Simulation summary

Within hybrid DFT (HSE06), the H interstitial in 4H-SiC (4H polytype, charge 0, spin 1/2, about C3v symmetry, nucleus: C with 4 Si at 1.88 to 1.89 Å, 2.31 Å from the atom with the most spin, mean of 3 alike) (remark: this charge is never the stable one) is found to have an A(¹³C) principal value (smallest in magnitude) of 13.2 MHz, a principal ¹³C hyperfine coupling constant of intermediate magnitude of 13.5 MHz, a largest-magnitude principal value of the ¹³C hyperfine tensor of 25.9 MHz and a core polarisation term of the ¹³C isotropic HFCC of -3.54 MHz.
A pair made of the vacancy and the vacancy in diamond (C) (charge 0, spin 1, about C2 symmetry, nucleus: C with 3 C at 1.49 to 1.51 Å, with the most spin, mean of 2 alike) was studied in hybrid DFT (HSE06) (remark: the ground state is unsure; may be spin-contaminated), where its A(¹³C) principal value (smallest in magnitude) equals 78.1 MHz, its principal ¹³C hyperfine coupling constant of intermediate magnitude equals 78.7 MHz, its largest-magnitude principal value of the ¹³C hyperfine tensor equals 170 MHz and its core polarisation term of the ¹³C isotropic HFCC equals -34.7 MHz.